DFT results

Within DFT-r2SCAN, Nb6FeAl2 [P-62m, hexagonal] is found to have a PDOS(E_F) of niobium 4d orbitals per eV per atom of Nb of 0.65, a PDOS(E_F) of iron 3d orbitals per eV per atom of Fe of 0.67 and a PDOS(E_F) of aluminum 3p orbitals per eV per atom of Al of 0.17.
Zn5GaAl6 [P2/m, monoclinic] was studied in DFT-r2SCAN, where its PDOS(E_F) of zinc 3d orbitals per eV per atom of Zn equals 0.014, its PDOS(E_F) of gallium 4s orbitals per eV per atom of Ga equals 0.10, its PDOS(E_F) of gallium 4p orbitals per eV per atom of Ga equals 0.27 and its PDOS(E_F) of aluminum 3p orbitals per eV per atom of Al equals 0.26.
Within DFT-r2SCAN, Tb4HfAl15 [R-3m, rhombohedral] is found to have a PDOS(E_F) of terbium 5d orbitals per eV per atom of Tb of 0.35, a PDOS(E_F) of hafnium 5d orbitals per eV per atom of Hf of 0.44 and a PDOS(E_F) of aluminum 3p orbitals per eV per atom of Al of 0.15.
Within DFT-r2SCAN, Sr2Pd3ZnAl4 [P-4m2] is found to have a PDOS(E_F) of strontium 4d orbitals per eV per atom of Sr of 0.56, a PDOS(E_F) of palladium 4d orbitals per eV per atom of Pd of 0.21, a PDOS(E_F) of zinc 3d orbitals per eV per atom of Zn of 0.014 and a PDOS(E_F) of aluminum 3p orbitals per eV per atom of Al of 0.65.